DFT results

When the (001) surface of FeRh2Al8 (Immm) (5.3 Å film) is calculated with r2SCAN+rVV10 (remark: not the ground state; doubtful), the magnetization M is 0.08 Bohr magnetons per atom. We ran DFT (LDA) on LiAuC2 (P-6m2, No. 187) (remark: doubtful: it includes the strain energy of another functional's geometry) and found that its heat of formation is 0.50 eV per atom. We ran B3LYP on a neutral O vacancy (3-fold site) in LaBi2AlO6 (R3) (30-atom cell) and found that its calculated highest occupied to lowest unoccupied eigenvalue gap is 1.599 eV. We ran MACE-MPA-0 (machine-learned potential) on AlB2As3 (I-4m2) and found that its heat of formation is -0.02 eV per atom. When a neutral C antisite on the Cl site in RbNiC2N2Cl (I4/mmm, No. 139) (calculated in a cell of 28 atoms) is calculated with DD-PBE0, the calculated widest DOS gap near the Fermi level EF is 2.156 eV, the calculated highest occupied to lowest unoccupied eigenvalue gap is 2.156 eV, the net μ_spin per cell is 3 μ_B and the highest spin moment of any atom is 1.672 μ_B. We ran DFT-r2SCAN on a neutral Ga-site vacancy in BaCaGa2Si2 (P63/mmc, No. 194) (relative to the pure elements, supercell of 36 atoms) and found that its ΔEf is 1.50 eV. When the (100) surface of HgSe (Pmn21) (15.8 Å film) is calculated with DFT-PBEsol, the ionization potential (IP) is 4.94 eV. In the lab, HgSe (F-43m) shows an ionisation energy of 5.8 eV (photoelectric threshold). When wolframite-type gallium tantalate is calculated with optB86b-vdW (remark: doubtful: it includes the strain energy of another functional's geometry), the heat of formation is -2.64 eV per atom. When a sheet of LaH2Cl (R-3m, No. 166) (1-layer-thick film) is calculated with TASK, the hole eff. mass (directional harmonic avg.) is 0.351 mₑ. When La7In (Fm-3m, No. 225) is calculated with DFT-r2SCAN, the a is 10.30 Å. We ran LAK on a neutral Pb-site vacancy (next to 2 S and 4 Se) in Pb7S3Se4 (C2/m, No. 12) (calculated in a cell of 28 atoms) and found that its calculated widest DOS gap near the Fermi level EF is 1.232 eV and its calculated highest occupied to lowest unoccupied eigenvalue gap is 0.000 eV. When the (010) surface of YbTaO4 (P2/c) (10.7 Å film) is calculated with DFT-r2SCAN, the surface formation energy is 0.81 J m⁻². When the (100) face of YScCr2O8 (I-4m2, No. 119) (3.5 Å thin film) is calculated with DFT-PBEsol, the DOS within ~0.2 eV of EF is 0.575 states/eV per atom, the spin polarization near EF is 99.89 % and the highest spin moment of any atom is 0.878 μ_B. When the (10-10) face of TiPo (P63/mmc, No. 194) (12.9 Å thin film) is calculated with DFT-r2SCAN, the DOS within ~0.2 eV of EF is 0.881 states/eV per atom. We ran DFT-PBEsol on CsKPdH4 (I-4m2) and found that its heat of formation is -0.30 eV per atom. We ran DFT-r2SCAN on a neutral Ge antisite on the Sn site (site 2 of 3) in SnGeSe2 (P3m1, No. 156) (calculated in a cell of 36 atoms) and found that its average nearest-neighbor outward relaxation at the defect site is -0.076 Å and its max. displacement of host atoms is 0.121 Å. We ran DFT-HSE06 on the (11-20) surface of Co3Ni (R-3m) (3.7 Å film) and found that its magnetization M is 1.75 Bohr magnetons per atom. When the (110) face of Ag2ClBr (I-42d, No. 122) (8.5 Å thin film) is calculated with DFT-r2SCAN, the ⟨dNN⟩ is 2.545 Å, the vertical distance between the film's topmost and bottommost nuclei is 6.939 Å and the minimum distance between any two atoms is 2.472 Å. We ran DFT-HSE06 on the (11-20) face of LiLuTe2 (R-3m, No. 166) (14.7 Å thin film) and found that its ⟨dNN⟩ is 2.902 Å, its vertical distance between the film's topmost and bottommost nuclei is 13.21 Å and its minimum distance between any two atoms is 2.790 Å. When a (110) film of Ni2CuSb (about 10 Å thick, with Au for the outermost Cu) is calculated with DFT (LDA), the DOS within ~0.2 eV of EF is 0.622 states/eV per atom. When La2Co3Ir3Rh4 (Imm2, No. 44) is calculated with DFT-PBEsol, the heat of formation is -0.19 eV per atom. We ran optB88-vdW on Ba3SrPBr5 (Imm2, No. 44) (remark: doubtful) and found that its hole eff. mass (directional harmonic avg.) is 4.849 mₑ. When CoI3 (R-3) is calculated with r2SCAN+rVV10, the hole eff. mass (directional harmonic avg.) is 0.746 mₑ. When V10Ge7 (P-31m, No. 162) is calculated with DFT-r2SCAN, the DOS within ~0.4 eV of EF is 0.726 states/eV per atom.